Calculated properties

compound  system  method  remark  result
amorphous ternary oxide containing gallium and zinc in a mole ratio of 1 to 1  O vacancy (charge +1; the missing O was bonded to 1 Ga and 2 Zn; nearest metals Zn at 1.7 Å, Ga at 1.9 Å, Zn at 2.1 Å, Ga at 3.1 Å and Ga at 3.4 Å)  LAK on r²SCAN geometries  not checked against measurements; a learned potential made the glass; this form is never the stable one in HSE06  standard deviation of the whole ESR pattern from In, Ga and H hyperfine splittings 43.4 mT; standard deviation of the whole ESR pattern from In, Ga and H hyperfine splittings (without the nucleus that adds most) 2.6 mT; participation ratio of the spin (as a share of a cell of about 160 atoms) 0.049
rutile germanium(IV) oxide  missing Ge atom (VGe), charge -3, spin 1/2, about C1 symmetry, nucleus: O with 3 Ge at 1.87 to 1.91 Å, 2.65 Å from the atom with the most spin  r²SCAN on HSE06 geometries  -  quadrupole coupling eQVzz/h of ¹⁷O 7.29 MHz; net spin on the atom (in its Voronoi cell) 0.024 electrons
Si substituting for Ru at the metastable form of the coincidence interface of RuAl(110) with O-terminated α-quartz SiO2(0001)  interfacial solute density of one atom per 1.26 nm², 10:6 surface cells in coincidence at 0°, SiO2 side strained by 1.1% and -1%  PBEsol  the same calculation in r2SCAN missed its lab check; an idealized interface, with no sites tried inside the SiO2; the partner has distorted; the clean interface may be only metastable; the interface was relaxed in a higher electronic state; the conductor would break within itself first; the fracture surfaces are metastable; the bare oxygen-rich face may have a lower form  Rice-Wang change in the work of separation per solute atom (negative if embrittling) (solute on the RuAl fracture surface) 0.04 eV
amorphous 2:1:1 indium-gallium-zinc oxide  Ga atom (bonded to 4 O; 3.65 Å from the defect) at an O vacancy (charge 0; the missing O was bonded to 3 In and 1 Ga; nearest metals In at 1.8 Å, Ga at 1.9 Å, In at 2.6 Å, In at 3.4 Å and In at 3.6 Å)  r2SCAN  such values missed their lab check; a learned potential made the glass  quadrupole coupling C_Q of ⁷¹Ga 20.2 MHz; field-gradient asymmetry η 0.79
reaction Al(C2H5)2(acac)* → Al(C2H5)2* + acac* on Al-terminated θ-CuAl2(001)  acac: acetylacetonate  rev-vdW-DF2  this method puts whole depositions too far uphill; the surface itself rearranges  reaction energy (each species adsorbed separately) 0.49 eV
the gas-phase reaction MoCpH(CO)3 + NH3 → MoCp(NH2)(CO)3 + H2  -  transition-state theory on ωB97M(2)//PBE0-D3(BJ)  not checked against measurements; the barrier from the reactants' complex may be much higher  log10 of the rate per molecule in s⁻¹ under 100 Pa of the co-reactant (200 °C) -28.8; log10 of the rate per molecule in s⁻¹ under 100 Pa of the co-reactant (300 °C) -23.3; log10 of the rate per molecule in s⁻¹ under 100 Pa of the co-reactant (400 °C) -19.5
zinc-blende aluminium antimonide  substitutional P impurity at the Al site (PAl), charge state q = 0  HSE06 (partly with r²SCAN force constants) + T-matrix and Boltzmann transport  the same calculation in r2SCAN missed its lab check; from a small supercell, whose images affect the defect strongly  threshold defect concentration (lowering the lattice thermal conductivity at 300 K by 10%) 1.5e+18 cm⁻³; threshold defect concentration (lowering the lattice thermal conductivity at 300 K by 50%) 2.5e+19 cm⁻³
GdScO3 (perovskite)  film with +2% equibiaxial strain in the (001) plane, P21/m symmetry, axes a_pc ≤ b_pc, monodomain, cell fully clamped, 0 K  PBEsol  not checked against measurements  lowest principal static permittivity 21.9; middle principal static permittivity 29.3; highest principal static permittivity 32.7